Calculated properties

- ordered Mg0.75Cd0.25Te (space group P-4m2), (113) facet: r²SCAN+rVV10 surface energy 0.53 J/m²
- CuAu-ordered Ga0.5Al0.5As (space group P-4m2), (210) facet: r²SCAN+rVV10 surface energy 1.18 J/m²
- Sr5Al6O14 (space group Cmc21), (111) facet: r2SCAN surface energy 1.11 J/m²
- Sc2V3Si4 (space group P21/c), (30-2) surface: r2SCAN surface energy 2.16 J/m²
- Zr3O2 (space group R-3c), (11-23) facet: r2SCAN surface energy 1.66 J/m²
- Fe4Al3Si (space group P4/mmm), (110) facet: r2SCAN surface energy 1.82 J/m²
- orthorhombic NiGe, (210) facet, no spin: r2SCAN surface energy 1.44 J/m²
- ZrTiC (space group Imma), (001) facet: PBEsol surface energy 2.03 J/m²
- SrBiO3 (space group P21/c), (10-1) facet: r²SCAN+rVV10 surface energy 0.90 J/m²
- Sc6Te2S (space group P21/c), (11-1) facet: r2SCAN surface energy 0.99 J/m²
- TlY5Te4 (space group I4/m), (001) facet: r2SCAN surface energy 0.51 J/m²
- Mn2FeGe (space group F-43m), (110) facet: r2SCAN surface energy 1.49 J/m²
- Tm2CdIn5 (space group Pbam), (201) facet: r2SCAN surface energy 0.86 J/m²
- ZnAlAsSe (space group R3m), (11-20) facet: r2SCAN surface energy 0.64 J/m²
- Cu2CdSiTe2S2 (space group Fmm2), (001) facet: r²SCAN+rVV10 surface energy 0.48 J/m²
- sulvanite Cu3NbSe4 (space group P-43m), (100) surface: r2SCAN (remark: may be polar) surface energy 0.63 J/m²